Computed values

Within DFT-r2SCAN, Au5Mg3 in #65 (remark: metallic, and in good metals electrons carry most of the heat) is found to have a bulk-to-shear modulus ratio of 3.95, a longitudinal sound velocity v_L of 3.36 km s⁻¹, a v_t of 1.46 km s⁻¹, an average sound velocity of 1.65 km s⁻¹, a Debye temperature θ_D of 189 K and a minimum lattice contribution to the thermal conductivity of 0.52 W/(m·K).

Within DFT-r2SCAN, Sc2Dy3S7 in #12 is found to have a ρλ along the worst axis of 457 ×10⁻¹⁶ Ω m².